[r2SCAN with semicore states] a-InGaZnO4, O atom (bonded to 1 In, 1 Ga and 1 Zn at 1.79 to 2.16 Å), pristine, quenched model 5 (remark: such values missed their lab check; a learned potential made the glass): ¹⁷O quadrupolar coupling constant C_Q = 4.94 MHz